amorphous HfO2 with 6.7 OH/nm², reaction PH2(tBu) → PH(tBu)* + H* (PH2(tBu) = (tert-butyl)phosphine), 1.19 nm² cell, gas at 10 Pa; transition-state theory on rev-vdW-DF2//r2SCAN+rVV10 (remark: this method missed its lab check on sticking probabilities; from a constrained structure, not a true saddle; one patch of a glass that a learned potential made; with estimated vibrations); log10 of the rate constant from the adsorbed state in s⁻¹ at 250 °C: -5.5
amorphous Si3N4 surface with 4.3 NH2 nm⁻² and 4.3 NH nm⁻², reaction N-H* + HfCpCl3 → N-Hf(C5H5)Cl2* + HCl (HfCpCl3 = trichloro(cyclopentadienyl)hafnium) at a full inhibitor layer of acetic acid (bound by AcOH + NH2* → C2H3O2* + NH3; 4.3 per nm²), 1.16 nm² cell, gas at 10 Pa; transition-state theory on HSE06-D3(BJ)//r2SCAN+rVV10 (remark: not checked against measurements; its edge-sharing tetrahedra may be unusually reactive; one patch of a glass that a learned potential made; the slab has a lower form; with estimated vibrations); log10 of the rate constant from the adsorbed state in s⁻¹ at 250 °C: -4.6